First-principles data

| Crystal | Symmetry | System | Method | Remark | Result | measured |
|---|---|---|---|---|---|---|
| ZnCu2Au | Pmm2 | Ga incorporated on the Zn sublattice, substitution level 1/8 | hybrid DFT (HSE06) | - | density of states within about 0.4 eV of the Fermi level 0.235 states/eV per atom | - |
| alpha-cristobalite GeO2 | P41212 | (100) face, 12.5 Å thick film | hybrid DFT (HSE06) | - | theoretical band gap 5.11 eV | bulk GeO2 (rutile, P42/mnm): band gap 4.6 eV |
| In2IrBa | Cmcm | (001) face, 16.1 Å thick film | MACE-MPA-0 (machine-learned potential) | - | surface energy 0.66 J/m2 | - |
| Ga9Hf2Mg | P4/mmm | neutral missing Hf atom, periodic cell with 24 atoms | EV93 | - | density of states within about 0.4 eV of the Fermi level 0.394 states/eV per atom | - |
| AlRuZr | Cmcm | (100) face, 8.2 Å thick film | DFT-PBEsol | - | work function 4.42 eV | - |
| Li2NiO3 | C2/m | (010) surface, 8.4 Å film | hybrid DFT (HSE06) | - | largest spin moment on one atom 1.028 μB | - |
| W3Mo3Al2 | R32 | Ge substituting for Al, 1 in 8 | DFT (r2SCAN) | - | lattice constant a 7.012 Å; lattice constant c 8.587 Å; mean distance from the doped site to its 12 nearest neighbours 2.774 Å; change in volume per atom -0.087 % | - |
| NiCu5Al4 | Cm | - | hybrid DFT (HSE06) | doubtful: it includes the strain energy of another functional's geometry | energy of formation -0.22 eV/atom | - |